| compound | space group | system | theory | remark | result |
|---|---|---|---|---|---|
| reaction W((CH3)3CN)2(N(CH3)2)2* + O* → W(CH3C(CH2)(CH3)N)((CH3)3CN)(N(CH3)2)2* + OH* on W(110) | - | - | harmonic transition-state theory on rev-vdW-DF2 | this method missed its lab check on barriers | log10 of the forward rate constant in s⁻¹ (200 °C, per site at unit coverages) -1.7; log10 of the forward rate constant in s⁻¹ (300 °C, per site at unit coverages) 0.8; log10 of the forward rate constant in s⁻¹ (400 °C, per site at unit coverages) 2.5; log10 of the backward rate constant in s⁻¹ (300 °C, per site at unit coverages) 6.0 |
| threefold-coordinated Ga atom with one dangling bond and three As neighbours, near the interface between HfO$_2$ and GaAs(110) | - | 0.9 Å into the GaAs from interface 2, lower (110) face of GaAs against HfO$_2$ | TASK | one site in one model; shallow levels aren't counted | stable charge with the Fermi level at the VBM of GaAs 1 e; stable charge with the Fermi level at the CBM of GaAs -1 e |
| alpha-quartz silica | - | Ir replacing Si, charge +2, spin 1/2, about C2 symmetry, nucleus: Si with 4 O at 1.58 to 1.74 Å, 3.23 Å from the atom with the most spin, mean of 2 alike | hybrid DFT (HSE06) | - | net spin on the atom (in its Voronoi cell) 0.000 electrons; net p spin on the atom (in its PAW sphere) -0.001 electrons |
| amorphous InGaZnO4 of low density (4.75 g/cm³) | - | O atom (bonded to 2 In and 1 Ga; 3.71 Å from the defect) at interstitial H (charge -1; as a hydroxyl; nearest metals Ga at 2.4 Å, Zn at 2.7 Å, In at 2.7 Å, In at 2.9 Å and Ga at 2.9 Å) | DFT (r2SCAN) | such values missed their lab check; a learned potential made the glass; it may ionize in a larger cell; metals trap two of the electrons, and in HSE06 such forms are almost never as stable as charge +1 | quadrupole coupling C_Q of ¹⁷O 4.43 MHz; field-gradient asymmetry η 0.83 |
| isolated system of two neutral technetium atoms | - | lowest-energy state found, zero impact parameter, as a function of c.m. collision energy | scalar-relativistic MP2 | not checked against measurements; less sure, as one determinant describes the pair poorly; far from CCSD(T), as second order isn't enough | distance of closest approach (at 1 eV) 1.530 Å; distance of closest approach (at 3 eV) 1.504 Å; distance of closest approach (at 10 eV) 1.433 Å |
| monoclinic zirconia | #14 | defect pair of a H interstitial and a F interstitial, energetically preferred configuration in each charge state | DD-r²SCAN | not checked against measurements | lowest principal value of the elastic dipole (positive if it expands the crystal) (charge 0) -0.3 eV; middle principal value of the elastic dipole (positive if it expands the crystal) (charge 0) 6.9 eV; highest principal value of the elastic dipole (positive if it expands the crystal) (charge 0) 9.6 eV |
| RuAl | Pm-3m | Al vacancy at the top of the slip by [001] on (110) | DFT (r2SCAN) | not checked against measurements; a lower, probably false magnetic state was set aside; the reference site may not be converged; this method probably overstates the magnetism; the straight path's top, though a path that relaxes sideways is lower | segregation energy (on the site nearest the fault plane, negative if bound) -0.675 eV |
| decomposition of adsorbed CH$_3$CHCHN(CH$_3$)CH$_3$ to adsorbed N(CH$_3$)$_2$ and adsorbed CH$_3$CHCH on Ni/Si-terminated NiSi(111) | - | - | optB88-vdW//rev-vdW-DF2 | not checked against measurements | reaction energy (each species adsorbed separately) -0.95 eV |
| ZrO$_2$ (polar orthorhombic Pca2₁) doped with Gd on 6.25% of the cation sublattice and charge-balanced by vacancies on 1.56% of O sites | - | (001) film, +2% biaxial strain, Zr$_{30}$Gd$_2$O$_{63}$ SQS cell, homogeneous polarization switching with polar and spacer layers interchanged | r²SCAN+rVV10 | not checked against measurements; the path passes a structure below both polar states | switching barrier 14.9 meV per formula unit |
| Al | Fm-3m | Ti on Al's site at the intrinsic stacking fault on (111) | PBEsol on rescaled r²SCAN geometries (VASP) | not checked against measurements; the reference site may not be converged | segregation energy (on the site nearest the fault plane, negative if bound) -0.052 eV |
| single N adsorbate per surface cell on the (110) surface of CsCl-type NiAl | - | in-plane cell area 93 Å² | r²SCAN + Boltzmann transport | this method missed its lab check on pure metals | diffuseness 1 - p of electron scattering (share of drift momentum lost, 0 if specular) 0.557; added resistivity times thickness per surface of a thick film (averaged over current directions) 7.71 μΩ cm nm; added resistivity times thickness per surface of a thick film (current along [001]) 3.90 μΩ cm nm; added resistivity times thickness per surface of a thick film (current along [1-10]) 11.56 μΩ cm nm; diffuse-scattering cross-section per defect 32.7 Å²; rise in resistivity times thickness over the clean surface's, scaled to one defect per nm² 4.53 μΩ cm nm |
| bare Mo(110) surface | - | O atom (bonded to C, and to 2 Mo of the surface) of intact adsorbed MeCHO, adsorbate coverage of 0.89 per nm² | r²SCAN on r²SCAN+rVV10 geometries | - | Bader charge of O (ground state) -1.12 e; Bader charge of O (with the core hole, counting its charge) -0.74 e; adsorbate's gain of Bader electrons with the core hole (which overstates the charge transfer) 0.63 |